Computed values

formula & space group & system & functional & remark & result \\
\hline
rhombohedral AsB$_{4}$PSb$_{2}$(11$\bar{2}$0) & R3m & 8.7 Å film & HISS & - & calculated E$_{g}$ 1.24 eV \\
triclinic Fe$_{4}$Ni$_{5}$Rh$_{4}$ & P$\bar{1}$ & neutral nickel antisite on the rhodium site ($\mathrm{Ni_{Rh}}$), 26-atom cell & r²SCAN & - & mean outward NN displacement Δr around the defect -0.030 Å; max. displacement of host atoms 0.048 Å \\
orthorhombic Pb$_{5}$Se$_{6}$Sn & Amm2 & free-standing 2D crystal, 2 layers & rSCAN & doubtful & EA 3.06 eV \\
monoclinic Al$_{3}$In$_{3}$P$_{5}$Sb & Cm & neutral antimony antisite on the indium site ($\mathrm{Sb_{In}}$) (site 1 of 3), 36-atom cell, from the pure elements & PBEsol & - & E$_{f}$ 1.65 eV \\